Simulation summary

PdNi$_{3}$Ti$_{3}$As$_{4}$ (space group Pm) by r2SCAN meta-GGA → Ni–As nearest-neighbor distance 2.31 Å, Pd–As nearest-neighbor distance 2.45 Å, Ti–As nearest-neighbor distance 2.49 Å
(NO2)OsF6 (space group Cmmm) by r2SCAN+rVV10 → N–O nearest-neighbor distance 1.11 Å, Os–F nearest-neighbor distance 1.88 Å